First-principles data

| crystal | case | functional | remark | result |
|---|---|---|---|---|
| O-covered Mo(110) (0.50 ML, threefold sites, 2×1) | surface Mo atom (bonded to 2 O and 10 Mo, and to O of the adsorbate; 1.1 Å below the adsorbate-free surface's top heavy atom; Mo-O 2.04 to 2.07 Å, Mo-Mo 2.60 to 3.16 Å, Mo-adsorbate O 2.34 Å; one of 2 alike) beside reacted hexafluoroacetylacetone (enol) (split into C5HF6O2 (on Mo) and H (on O)), coverage = 0.89/nm2 | r2SCAN on r2SCAN+rVV10 geometries | other products may be lower | ground-state partial charge on Mo from Bader analysis 0.77 e; Bader charge of Mo with the core hole (hole charge included) 0.30 e |
| α-cristobalite SiO2(101) with 4.9 Q³ silanols/nm² | N atom (in C6H19N3Sb; bonded to H, 2 C and Sb) of reacted Sb(NMe2)3 (turned into C6H19N3Sb (with H from the slab, on O)), coverage = 0.61/nm2 | HSE06 ΔSCF on r2SCAN+rVV10 geometries | its lab check passed, but had no case like this; other products may be lower; less sure, as electrons probably drifted into a level that the hole pulls down | binding energy E_b of the nitrogen 1s level with respect to the vacuum level of the surface without adsorbates (calibrated to one measured line) 405.89 eV |